Calculated properties

HfO2(-111) (monoclinic, hydroxylated, 2.3 terminal OH nm⁻² + 2.3 bridging OH nm⁻²), Sb atom (in C4H12N2Sb; bonded to 2 N, and to O of the surface) of the adsorbed product of the step O-H* + Sb(NMe2)3 → O-Sb(NMe2)2* + HNMe2, adsorption density 0.76 nm⁻²; r²SCAN+rVV10 (remark: the product may have lower forms); shortest Sb-N bond distance: 2.16 Å; longest Sb–N bond: 2.18 Å; Sb(adsorbate)-O(surface) bond distance: 1.92 Å; height above the topmost non-hydrogen atom of the adsorbate-free surface: 1.3 Å
Ti[N(CH3)2]4 adsorbed on the clean (111) surface of Pt, molecular adsorption, coverage 0.94 nm⁻²; vdW-DF2; shortest bond length between an Ti atom of the adsorbate and an Pt atom of the surface: 2.82 Å
reaction Mo(N(CH3)2)4(g) + 2 SiH4(g) → MoSi2(s) + 4 HN(CH3)2(g) + 2 H2(g); RPBE//rev-vdW-DF2 (remark: this method missed its lab check, putting depositions too far uphill); reaction energy (electronic): -3.56 eV; Gibbs free energy of reaction at 200 °C and 1 bar partial pressure of each gas: -5.17 eV; Gibbs free energy of reaction at 300 °C and 1 bar partial pressure of each gas: -5.55 eV; Gibbs free energy of reaction at 400 °C and 1 bar partial pressure of each gas: -5.93 eV
beta-silicon nitride, defect pair of Si-site P and Si-site Mg, minimum-energy configuration at every charge state; DD-r²SCAN (remark: not checked against measurements); Ω_rel for q = -1 with E_F at the valence-band maximum: 6.1 Å³; relaxation volume in charge state -1 with the Fermi level at the conduction band minimum: 3.9 Å³; biaxial strain coefficient of the formation energy ((001) plane, tensile strain positive) in charge state -1, Fermi energy at the valence-band maximum: -110 meV/%; dE_f/dε for uniaxial stress ∥ [100] (ε > 0 in tension, q = -1, E_F = E_VBM, min. over orientations): -57 meV/%; max ∂E_form/∂ε for [100] uniaxial stress, tension positive, maximum taken over orientations, charge state q = -1, ε_F = VBM: -10 meV/%
interstitial Sn in a-SiCN:H with 21 at.% H, midgap Fermi level; r²SCAN+rVV10 on r²SCAN geometries (remark: not checked against measurements; the glass is a bond-switching model; no lower charge was tried; the guest binds to a flaw of the glass in some cells); preferred charge state: 0.00 e
clean (110) surface of RuO2, reaction ZnEt2 → ZnEt* + Et* (dissociative adsorption), slab model with a 1.18 nm² lateral cell; RPBE//r²SCAN+rVV10 (remark: not checked against measurements; its electronic state is in doubt; r2SCAN+rVV10's magnetism here may be an artefact); adsorption energy of the reactant before it reacts (negative values mean binding): 0.28 eV; energy of the product relative to the separated reactants: -0.20 eV; E_rxn at the most stable site found (product vs. separated reactants): -1.13 eV
Hf_1 on monolayer MoS2; transition-state theory on PBEsol (remark: the same calculation in r2SCAN+rVV10 missed its lab check on barriers; the adatom is metastable, as it's lower once it enters or rearranges the surface; assumes that the spin changes freely along the path; the prefactor is assumed, and may be tenfold off); surface-diffusion hop rate per path, lowest-barrier direction, 25 °C: 320 s⁻¹; surface-diffusion hop rate per path, lowest-barrier direction, 100 °C: 46000 s⁻¹; surface-diffusion hop rate per path, lowest-barrier direction, 250 °C: 1.5e+07 s⁻¹; surface-diffusion hop rate per path, lowest-barrier direction, 400 °C: 3.9e+08 s⁻¹
surface reaction NH3_ads → NH2_ads + H_ads on Mo(321) with 7.2 × 10¹⁴ cm⁻² of preadsorbed Br, slab area 1.11 × 10⁻¹⁴ cm² per cell; rev-vdW-DF2 (remark: this method missed its lab check on clean surfaces' barriers; any barrier to entering the layer is left out); transition-state energy relative to the gas-phase reactant: -0.20 eV
reactant complex of the gas-phase oxidative addition WCp2 + HF → WHCp2F, spin multiplicity 3; PBE0-D3(BJ)//ωB97X-D3(BJ) (remark: not checked against measurements; strong spin-orbit coupling is left out); enthalpy change from the free reactants at 298 K: -33.9 kJ/mol
β-phase Ga2O3(010) surface after hydroxylation, with areal densities of 5.8 nm⁻² for terminal OH and 5.8 nm⁻² for bridging OH, reaction O-H* + O-Ga(OH)2* → (O)2Ga(OH)* + H2O (condensation; following O-H* + GaMe3 → O-GaMe2* + CH4 and then O-GaMe2* + H2O → O-GaMe(OH)* + CH4 and then O-GaMe(OH)* + H2O → O-Ga(OH)2* + CH4; the grafted Ga is bonded to one O and one OH of the surface), slab model with a 1.37 nm² lateral cell; r²SCAN+rVV10 (remark: not checked against measurements; a higher saddle may lie on the way; may be largely strain; the path ends above the lowest product, and the step's own rise may be far lower); maximum uphill energy along the full pathway through desorption, from any state to any later one: 1.77 eV
otherwise H-terminated Si(110), band of the Ge-Si stretch of SiH2 bonded to C and Ge (one mode per cell) at the reacting site after the step SiH3CH3(g) → SiH2CH3* + H* (at two bonded surface atoms (bare Ge and bare Ge)), computational cell 1.3 nm² in area; r²SCAN+rVV10 (remark: not checked against measurements; the product may have lower forms; less sure, as it couples to atoms that were held); IR intensity per cell with the field normal to the surface: 0.0 km/mol
cubic Rh (rhodium metal) in No. 225, pure shear stress on the (110) plane in the [1-10] direction; r2SCAN meta-GGA (remark: run without spin, though a magnetic state lies lower at the highest stress; past the first instability in r2SCAN); stiffness of the softest long-wavelength acoustic mode at a shear strain of 17.5%: 34.3 GPa; stiffness of the softest long-wavelength acoustic mode at a shear strain of 21%: -19.6 GPa
C in Fd-3m, Be on C's site next to Ge on C's site, charge 0, atom: Ge with 6 C at 1.83 to 2.33 Å and 1 Be at 1.98 Å, part of the defect; HSE06 ΔSCF on r²SCAN geometries (remark: such values missed their lab check; one k-point can split like atoms by about 0.3 eV); Ge 2p binding energy minus that of germanium substituting for carbon in charge state 0: 0.54 eV
reaction Ti(N(CH3)2)3Cp(g) + SiH3CH3(g) → TiSi(s) + 3 CH3NCH2(g) + 5/2 C2H4(g) + CH4(g); CCSD(T) with measured sublimation enthalpies and rev-vdW-DF2's formation energy of the solid; ΔH_r at 298 K: 3.46 eV
reaction AlH(CH3)2* → AlH(CH3)* + CH3* on Al-terminated γ-TiAl(110) precovered with 3.7 CH3CH(CH3)O per nm², slab area 1.37 × 10⁻¹⁴ cm² per cell; harmonic transition-state theory on optB88-vdW//rev-vdW-DF2 (remark: the same calculation in rev-vdW-DF2 missed its lab check on clean surfaces' barriers; the layer rearranges into a higher form than its reference, and a lower one may exist; the search may have missed a lower arrangement of the layer; the barrier may be far too high, as the top wasn't joined to the reactant; no saddle, as the path falls straight to the products; further bonds break past the saddle); log₁₀(k_−1/s⁻¹), reverse step, per site with θ = 1 for each reacting adsorbate, T = 300 °C: -0.3
bare GaN (10-10) substrate, surface Ga atom (bonded to 3 N, and to O of the adsorbate; 0.1 Å above the adsorbate-free surface's top heavy atom) beside reacted iPrOH (split into C3H7O (on Ga) and H (on N)), adsorption density 1.01 nm⁻²; r²SCAN ΔSCF on r²SCAN+rVV10 geometries (remark: its lab check passed, but had no case like this; other products may be lower); Ga 2p3/2 core-level shift with respect to the substrate line: 0.15 eV; initial-state component of the Ga 2p3/2 binding energy shift with respect to the substrate line: -0.20 eV; Ga 2p3/2 core-level shift from the substrate line (final-state part only): 0.35 eV
bixbyite In2O3 in Ia-3, Ca on In's site, on the In site with 6 O neighbours at a mean 2.18 Å, net spin 2 μB at charge +1 and 1 μB at charge 0; HSE06 hybrid DFT (remark: the same atoms are lower as another defect; the host also self-traps holes; from an extrapolated curve; such barriers missed their lab check, and real ones can be far lower); classical barrier for hole capture at charge state 0 (configuration-coordinate diagram): 0.09 eV; Marcus barrier for valence-band hole capture by the 0 charge state: 0.11 eV
substitutional F at the O site in a-InGaZnO with In:Ga:Zn = 5:1:6, q = +1, fluoride, d(F–In) = 2.17 Å, 2.28 Å, 2.38 Å; r2SCAN meta-GGA (remark: a learned potential made the glass); largest harmonic vibrational wavenumber with only the defect atoms free to move: 388 cm⁻¹; Bader effective charge of that F: -0.81 e
amorphous La2Si2O7, reaction Si-O + HBr → Si-Br + H-O of one molecule with one Si-O bond, at one 1.66 Å bond picked for a low transition state, with the attacked Si bonded to 4 O, and the leaving O to 2 Si at an angle of 123° to the bond, in the product; r²SCAN+rVV10 (remark: a learned potential made the glass; other bonds change too); Si–O distance for the scissile bond (attacked to departing atom): 2.98 Å; distance from the molecule-derived Br to the attacked Si site: 2.30 Å; distance of the transferred hydrogen atom from the molecule's bromine atom: 3.93 Å; distance of the transferred hydrogen atom from the leaving oxygen atom: 1.01 Å
zinc-blende boron nitride, defect pair of H in an interstitial position and the B vacancy, charge state -2, C_3v symmetry; HSE06 at r²SCAN's lattice; length of the defect's H-N bond: 1.052 Å; H...N separation between the hydrogen of the defect and the closest acceptor it points towards: 1.958 Å
amorphous MgAl2O4, reaction Al-O + HF → Al-F + H-O of one molecule with one Al-O bond, at one 1.84 Å bond picked for a low transition state, with the attacked Al bonded to 5 O, and the leaving O to 2 Al and 1 Mg at angles of 94° and 141° to the bond; r²SCAN+rVV10 (remark: barely checked against measurements; a learned potential made the glass; probably about 0.2 eV too low, to judge by coupled cluster on molecules; the search is unsure in glasses with a metal; the attacked bond doesn't fully break); energy of the transition state with respect to the separated reactants (free molecule and glass): -0.31 eV; activation barrier ΔE‡ referenced to the molecule's most stable precursor state at the bond: 0.26 eV
ordered Hf0.5Zr0.5O2 in No. 7, defect pair of Hf-site Ti and Hf-site Ga, polar orthorhombic phase, Hf and Zr in alternate (001) planes, charge 0, spin 1/2, about C1 symmetry, nucleus: Ti with 7 O at 1.85 to 2.38 Å, part of the defect, 1.85 Å from the atom with the most spin; DD-PBE0 on HSE06 geometries (remark: not checked against measurements; a lower, rearranged state exists; the sign means little, as η is near 1); ⁴⁷Ti quadrupolar coupling constant: -41.4 MHz
gas-phase dissociative ionization e⁻ + ScCl2(OtBu) → ScCl2⁺ + OtBu + 2 e⁻; ωB97M-V//ωB97X-D3(BJ) (remark: not checked against measurements); 0 K thermochemical limit for the reaction: 12.29 eV
vacancy on the Si site near the interface of HfO2/SiO2 on Si0.75Ge0.25(001) pseudomorphic to Si, 7.3 Å into the Si0.75Ge0.25 from interface 4, the lower (001) face of Si0.75Ge0.25 against SiO2, at a site bonded to 1 Ge + 3 Si, Fermi level at the VBM of Si0.75Ge0.25, against Si; HISS (remark: one site in one model; includes a wider rearrangement of the stack; not converged with the cell's size; not checked against measurements); defect formation energy in charge state -1: 4.69 eV
amorphous InZnO_x (In/Zn = 1/1), O atom (bonded to 3 In and 1 Zn at 1.93 to 2.29 Å), non-defective cell, melt-quench realization 7; r2SCAN meta-GGA (remark: such values missed their lab check; a learned potential made the glass); ¹⁷O quadrupole coupling constant (C_Q): 2.24 MHz; EFG asymmetry parameter η: 0.87
amorphous SiO2 bearing 2.1 trimethylsiloxy groups and 2.1 OH groups per nm², etch step (*O)3Si(OSi(CH3)3) + HF(g) + HF(g) → (*O)2SiF(OSi(CH3)3) + *OH + HF(g) (HF breaking the Si-O back bond, with a second HF as the proton's relay), reaction site: Si, initial bonds to O: 1.60, 1.60, 1.66 and 1.66 Å, bond broken: 1.66 Å, cell area: 1.45 nm²; HSE06-D3(BJ)//r²SCAN+rVV10 (remark: not checked against measurements; one patch of a glass that a learned potential made; one site of one small amorphous model; the reference surface relaxed to a lower form); total adsorption energy of the two co-adsorbed reactants (negative for exothermic adsorption): -0.91 eV; ΔE (separated reactants → separated products): -0.76 eV; net energy change from separated reactants to separated products at the best site located: -1.37 eV; energy of reaction from infinitely separated reactants to surface-bound products prior to desorption: -1.27 eV
a Ga dangling bond (backed by two As and one O) near the interface of Al2O3 on cation-terminated In0.5Ga0.5As(001), 0.5 Å into the In0.5Ga0.5As from interface 2, the lower cation-terminated (001) face of In0.5Ga0.5As against Al2O3, total charge 0, reaction: Ga-H + NH3 → Ga-NH2 + H2; HISS (remark: one path at one site in one model; not checked against measurements); relative energy of the initial configuration (zero: neutral passivated defect alone + gaseous NH3): -0.14 eV; TS energy vs. isolated neutral passivated site + NH3(g): 1.51 eV; final-state energy relative to the isolated neutral passivated site and gas-phase NH3: 0.21 eV
rutile SnO2 in P42/mnm, Sc on Sn's site, net spin 2 μB at charge +1 and 1 μB at charge 0; DD-r²SCAN + one-dimensional multiphonon theory with HSE06 coupling (remark: from an extrapolated curve; other routes probably dominate; such values missed their lab check badly, and real capture can be far faster); direct non-radiative multiphonon capture cross-section for electrons at 300 K, defect initially in charge state +1: 1.4e-24 cm²
sphalerite-type cadmium telluride, Al in an interstitial position; r²SCAN+rVV10 (remark: the guest may have taken a host atom's site); shortest Al–Te separation, defect charge +2: 2.65 Å; shortest Al–Cd separation, defect charge +1: 2.62 Å
a-InGaZnO (In:Ga:Zn = 3:1:1), O atom (bonded to 2 In and 1 Ga at 1.83 to 2.20 Å), non-defective cell, melt-quench realization 7; r2SCAN meta-GGA (remark: such values missed their lab check; a learned potential made the glass); ¹⁷O quadrupole coupling constant (C_Q): 5.33 MHz; EFG asymmetry parameter η: 0.19
a-InGaZnO (In:Ga:Zn = 3:2:1), In atom (bonded to 6 O; 3.29 Å from the defect) at an O vacancy (charge +2; the missing O was bonded to 1 In and 2 Ga; nearest metals Ga at 1.9 Å, Ga at 2.1 Å, In at 2.1 Å, In at 3.3 Å and Ga at 3.5 Å); r2SCAN meta-GGA (remark: such values missed their lab check, which had only other elements; a learned potential made the glass; includes a lasting rearrangement of the glass); quadrupole coupling constant C_Q of ¹¹⁵In: -234 MHz; EFG asymmetry parameter η: 0.24
periclase (magnesium oxide), defect pair of H in an interstitial position and Mg-site Al, charge +1, spin 1/2, about Cs symmetry, nucleus: Mg with 1 H at 1.87 Å and 6 O at 2.07 to 2.20 Å, 1.87 Å from the atom with the most spin, mean of 2 alike; r²SCAN on HSE06 geometries (remark: this charge is never the stable one); magnesium-25 quadrupole coupling constant eQV_zz/h: -1.92 MHz; spin density integrated over the atom's Voronoi cell: -0.001 electrons